Computed values

| crystal | symmetry | case | functional | remark | result |
|---|---|---|---|---|---|
| V_O with NH added, near the amorphous HfO2/amorphous In2O3 interface | - | in the amorphous HfO2, 5.4 Å away from interface 1 | r2SCAN meta-GGA | one site in one model; a metastable level in HSE06; the passivant doesn't stay bonded at the defect; the defect moves or rebonds away from this site; a nearby site is lower; a lower state of another sort isn't counted; includes a wider rearrangement of the stack; the same calculation in HSE06 missed its lab check | +2/+1 CTL referenced to the VBM of amorphous In2O3 0.96 eV |
| tantalum nitride (TaN) | P-62m | N-site Al | r2SCAN meta-GGA | not checked against measurements; may not be converged with the cell's size | dissolution energy of Al with bulk Al and N2 as reference states 9.14 eV |
| gas-phase ligand exchange via proton transfer InF3 + CH3CH(CH3)OH → In(CH3CH(CH3)O)F2 + HF | - | - | ωB97X-D3(BJ) | - | new In–O bond length in the first product 1.95 Å; first-product Mayer bond order for the newly created In–O bond 1.01; partial atomic charge (Hirshfeld) on In in product 1 0.87 e; r(H–F) for the bond formed in the second product 0.93 Å; Mayer bond order of the new H-F bond in the second product 0.97 |
| the reaction Ni(CH3CH(CH3)NCHCHNC(CH3)CH3)(iPr-dad)* → Ni(iPr-dad)* + CH3CH(CH3)NCHCHNC(CH3)CH3* on Ni/Si-terminated NiSi(010) (axes b < a < c) | - | iPr-dad: 1,4-diisopropyl-1,4-diazabutadiene | optB88-vdW//rev-vdW-DF2 | the same calculation in rev-vdW-DF2 missed its lab check | forward activation barrier from the adsorbed reactant 0.29 eV |